Computed values

Task: estimate the LDA on r²SCAN+rVV10 geometries result for an unsupported 8-cation-layer HfO$_{2}$ (110) slab cleaved from the tetragonal P42/nmc phase (indices in the a, b, c = 3.6, 3.6, 5.2 Å setting, adsorbate-free) (remark: not checked against measurements; it may have no barrier to the lower form; only metastable).
Answer: surface energy (mean of both faces) 2.15 J/m², energy relative to the bulk monoclinic (P21/c) phase 550.1 meV per cation and magnitude of the difference between its faces' vacuum levels 0.01 eV

Q: What does r²SCAN+rVV10 give for the etch step (*O)3Si(CH3) + HCl(g) → (*O)3SiCl + CH4(g) (HCl replacing CH3) on amorphous SiO$_{2}$ with a surface Si-CH$_{3}$ density of 4.1 nm⁻² (Si site with initial Si-O bond lengths of 1.62, 1.64 and 1.67 Å and Si-C of 1.85 Å, cleavage of the 1.85 Å bond, 1.45 nm² surface cell) (remark: may include the release of crowding strain; one patch of a glass that a learned potential made; one site of one small amorphous model)?
A: The theoretical gap of the thin slab with its surface states (after the step, with any gaseous product gone) is 6.16 eV.

Task: estimate the HSE06 ΔSCF result for a Hf atom (bonded to 5 O at 1.96 to 2.24 Å; 2.1 Å from the defect's centre; 0.6 Å into the amorphous HfO2 from the interface) at an O vacancy with added NH (charge +4; 0.4 Å into the amorphous InGaZn4O7 from the interface) in a stack of amorphous HfO$_{2}$ on an amorphous InGaZn$_{4}$O$_{7}$ substrate (remark: atoms' shifts narrowly missed their lab check; one small model of the interface; includes a wider rearrangement of the stack; atoms move off their sites; the passivant doesn't stay bonded at the defect; the frozen core made Hf's shifts 21% too large in test molecules).
Answer: core-level Hf 4f binding-energy shift (relative to the same atom without the defect) 0.44 eV

Q: What does HSE06 on r²SCAN geometries give for an O atom (bonded to 1 In and 2 Ga; 3.59 Å from the defect) at an O vacancy (charge 0; the missing O was bonded to 2 In and 1 Ga; nearest metals In at 1.8 Å, In at 2.3 Å, Ga at 2.6 Å, Ga at 3.0 Å and Ga at 3.3 Å) in amorphous In-Ga-Zn oxide (In:Ga:Zn = 3:2:1) (remark: such values missed their lab check; a learned potential made the glass; it may ionize in a larger cell)?
A: The quadrupole coupling C_Q of ¹⁷O is 6.31 MHz.